DFT results

With harmonic transition-state theory on optB88-vdW//rev-vdW-DF2, we obtain for the elementary step Ni(CH₂CHCH₂)₂* → Ni(CH₂CHCH₂)* + CH₂CHCH₂* on the Al/Ni termination of NiAl(110) in the presence of 22.4 preadsorbed Ni atoms/nm² (0.94 nm² cell) (remark: the same calculation in rev-vdW-DF2 missed its lab check on clean surfaces' barriers; the barrier may be too high, as the path starts above the reactants' lowest state; the saddle has no imaginary mode on a rigid slab; the surface itself rearranges; the layer rearranges into a higher form than its reference, and a lower one may exist; the saddle is mainly another motion than the bond's breaking; may be too fast, as any rise to the separated fragments isn't counted) a log10 of the reaction probability per gas-surface collision at 300 °C of 0.0.

Calculations on In_As near the HfO₂/In-terminated InAs(001) interface (8.2 Å into the InAs from interface 1, the upper cation-terminated (001) face of InAs against HfO2, at a site bonded to 4 In) with r2SCAN (remark: one site in one model; one charge is only metastable; includes a wider rearrangement of the stack; its depth differs with its charge; the same calculation in HSE06 missed its lab check) yield a (+4/+3) charge transition level above the VBM of InAs of -0.30 eV.

Calculations on an O atom (bonded to 2 Hf at 2.05 to 2.17 Å and 2 W at 2.08 to 2.34 Å; 2.4 Å from the defect's centre; 1.8 Å into the monoclinic HfO2(010) from the electrode's outer plane) at interstitial H (1.3 Å outside the electrode's outer plane) in a stack of W(110)/m-HfO₂(010)/W(110) stack with 5.6 extra O atoms per nm² with r²SCAN ΔSCF (remark: atoms' shifts narrowly missed their lab check; one small model of the interface; the oxide's binding energies are probably too high) yield a Fermi-level-referenced O 1s binding energy (calibrated with one measured line) of 531.06 eV.

Calculations on an N dangling bond (backed by three Si) near the interface of Si3N4 on Si(111) (5.2 Å into the amorphous Si3N4 from interface 1, total charge 0, reaction: N-H → bare N + H on a nearby anion) with r2SCAN (remark: one path at one site in one model; only H's modes are counted; not checked against measurements) yield a ZPE correction to the forward barrier (H) of -0.154 eV, a forward-barrier shift from zero-point motion with deuterium of -0.109 eV, a ZPE correction to the reverse activation energy (H) of -0.145 eV, a zero-point energy correction to the reverse barrier for deuterium of -0.102 eV, a ZPE(final state) − ZPE(initial state), H isotope of -0.009 eV and a ZPE correction to ΔE_rxn with D in place of H of -0.007 eV.

With HSE06, we obtain for the point defect Pt(Zr) in m-ZrO₂ (charge +2, spin 1, about C1 symmetry, nucleus: Zr with 7 O at 2.05 to 2.28 Å, 3.72 Å from the atom with the most spin) (remark: hardly checked against measurements for such a metal; a lower, rearranged state exists; the isotropic part is numerically unsure by about 3 MHz; the isotropic part lacks core polarization) a ⁹¹Zr principal hyperfine coupling constant of smallest magnitude of -4.94 MHz, an intermediate-magnitude principal value of the ⁹¹Zr hyperfine tensor of -5.22 MHz and an A(⁹¹Zr) principal value (largest in magnitude) of -8.51 MHz.

Calculations on a N(O)-Hᵢ pair in bixbyite In₂O₃ (space group Ia3̄, #206) (net spin 1 μB at charge +3 and 0 μB at charge +2, in a metastable form at charge +2) with HISS (remark: it has rearranged away from the named sites; one charge is never the lowest (negative U); the pair isn't bound at some charges; the carrier changes its orbital on the way; the host also self-traps holes; such barriers missed their lab check, and real ones can be far lower) yield an activation barrier for capture of a hole at charge +2, Marcus model of 0.02 eV.

With LAK on r²SCAN geometries, we obtain for an O atom (bonded to 1 In and 3 Zn at 1.92 to 2.21 Å) in amorphous 1:3:6 indium-gallium-zinc oxide (defect-free, quenched sample 5) (remark: such values missed their lab check; a learned potential made the glass) a ¹⁷O quadrupolar coupling constant C_Q of 1.80 MHz.

Calculations on the etch step (*Ge)2(*GeH)Si(OH) + HBr(g) → (*Ge)(*GeH)SiBr(OH) + *GeH (HBr breaking the Si-Ge back bond) on Si0.5Ge0.5(100), with OH on each dimer's Si and H on its Ge, on alternate sides of the row (at the Si that starts bonded to O at 1.66, Ge at 2.39, Ge at 2.39 and Ge at 2.46 Å, whose 2.39 Å bond breaks, 1.22 nm² cell) with HSE06-D3(BJ)//r²SCAN+rVV10 with a ωB97M-V cluster correction (remark: r2SCAN+rVV10 missed its lab check on barriers; one random arrangement of the alloy) yield an E(TS) − E(adsorbed reactants) of 1.04 eV, an E(TS) − E(separated reactants) of 0.56 eV, a reverse barrier height of 0.80 eV and an overall activation energy (maximum energy increase from any state to any subsequent state) of 1.04 eV.

With r2SCAN, we obtain for a Vac(As)-Hᵢ pair in zinc-blende AlAs (space group F4̄3m, #216) (charge -1, Cs symmetry, local vibrational mode: the 3rd highest of 5, a bend or wag of H across its bonds to Al and Al) a fraction of the mode's kinetic energy localized on the defect's H atom of 0.87, a normalized kinetic energy distribution (KED) weight in the mode for a neighboring Al atom 1.64 Å away from the defect's H of 0.06, a normalized kinetic energy distribution (KED) weight in the mode for a neighboring Al atom 1.87 Å away from the defect's H of 0.03 and an angle of the mode eigenvector to a ⟨100⟩ axis at the defect's hydrogen atom of 20 deg.

Calculations on the product complex of the vapor-phase ligand redistribution InH₂(CH₃) + AlH₃ → InH₃ + AlH₂(CH₃) (singlet) with ωB97M-V//ωB97X-D3(BJ) (remark: not checked against measurements) yield a ΔH_298 with respect to the isolated reactants of -136.7 kJ/mol.

Calculations on an ordered monolayer of the alcohol C8H18O (R-OH → RO* + H*, R = octyl, H* on a surface anion) on clean rutile SnO₂(110) slab (4.66 molecules per nm², 2 per cell) with r²SCAN+rVV10 on rev-vdW-DF2 geometries (remark: not checked against measurements; sensitive to the slab's thickness; protons moved, so the layer isn't quite the equation's product) yield a grafting energy per molecule from the vapour onto the ungrafted surface (favourable when negative) of -2.10 eV.

Calculations on the aqueous cleavage of the Ga-As bond of Ga(OH)2(H2O)-AsH2 (a cluster model of GaAs) by water (4 further explicit waters, in pure water, hydrolysis) with ωB97M-V/SMD//B3LYP-D4 (remark: this method missed its lab check; includes the metal's uptake of water; the metal may hold too few waters) yield an electronic energy of the intermediate relative to the separated reactants (with the bond whole and no new group other than water on the metal) of -41.1 kJ/mol.